First-principles data

amorphous In-Zn-O with In:Zn = 2:1, Zn atom (bonded to 4 O and 1 H; to 4 O without the defect; 1.74 Å from the defect) at an O vacancy holding one H (charge -1; as H on metal; the missing O was bonded to 2 In and 1 Zn; nearest metals In at 1.4 Å, In at 2.0 Å, Zn at 3.1 Å, Zn at 3.2 Å and In at 3.7 Å)
functional: r2SCAN
remark: such values missed their lab check; a learned potential made the glass; metals trap two of the electrons, and in HSE06 such forms are almost never as stable as charge +1; includes a lasting rearrangement of the glass; the sign means little, as η is near 1
⁶⁷Zn NQCC (C_Q): 14.1 MHz
asymmetry parameter of the nuclear quadrupole interaction: 0.90